gas-phase reaction InMe2(O2CH) → InHMe2 + CO2 | PBE0-D3(BJ) | transition-state imaginary wavenumber (magnitude) 554 cm⁻¹ | r‡(C···H), breaking 1.650 Å | r‡(In···O), breaking 2.433 Å | d(In-H) of the forming bond in the transition state 1.859 Å
gas-phase reaction Ge(OtBu)4 + HF → GeF(OtBu)3 + tBuOH | PBE0-D3(BJ) | transition-state imaginary wavenumber (magnitude) 318 cm⁻¹ | r‡(F···H), breaking 1.268 Å | r‡(Ge···O), breaking 1.915 Å | d(O-H) of the forming bond in the transition state 1.087 Å | d(Ge-F) of the forming bond in the transition state 2.162 Å
the gas-phase reaction Hf(OiPr)4 + H2O → Hf(OH)(OiPr)3 + iPrOH | PBE0-D3(BJ) | transition-state imaginary wavenumber (magnitude) 809 cm⁻¹ | r‡(O···H), breaking 1.203 Å | r‡(Hf···O), breaking 2.176 Å | d(O-H) of the forming bond in the transition state 1.199 Å | d(Hf-O) of the forming bond in the transition state 2.200 Å
gas-phase reaction SiMeCl3 + H2O → SiCl3(OH) + CH4 | PBE0-D3(BJ) | transition-state imaginary wavenumber (magnitude) 1316 cm⁻¹ | r‡(O···H), breaking 1.155 Å | r‡(Si···C), breaking 2.132 Å | d(C-H) of the forming bond in the transition state 1.436 Å | d(Si-O) of the forming bond in the transition state 1.778 Å
gas-phase reaction GeCl3(StBu) → GeCl3(SH) + Me2C=CH2 | PBE0-D3(BJ) | transition-state imaginary wavenumber (magnitude) 578 cm⁻¹ | r‡(C···H), breaking 1.167 Å | r‡(S···C), breaking 3.083 Å | d(S-H) of the forming bond in the transition state 2.145 Å
gas-phase reaction Pt(MeCp)Me3 + NH3 → PtMe3(NH2) + MeCpH | PBE0-D3(BJ) | transition-state imaginary wavenumber (magnitude) 167 cm⁻¹ | r‡(N···H), breaking 1.756 Å | r‡(Pt···C), breaking 3.186 Å | d(C-H) of the forming bond in the transition state 1.154 Å | d(Pt-N) of the forming bond in the transition state 2.079 Å
gas-phase reaction W(NMe2)6 → WH(NMe2)5 + MeN=CH2 | PBE0-D3(BJ) | transition-state imaginary wavenumber (magnitude) 290 cm⁻¹ | r‡(C···H), breaking 1.407 Å | r‡(W···N), breaking 3.100 Å | d(W-H) of the forming bond in the transition state 1.780 Å
gas-phase reaction TaCl4(O2CH) → TaHCl4 + CO2 | PBE0-D3(BJ) | transition-state imaginary wavenumber (magnitude) 379 cm⁻¹ | r‡(C···H), breaking 1.617 Å | r‡(Ta···O), breaking 2.285 Å | d(Ta-H) of the forming bond in the transition state 1.818 Å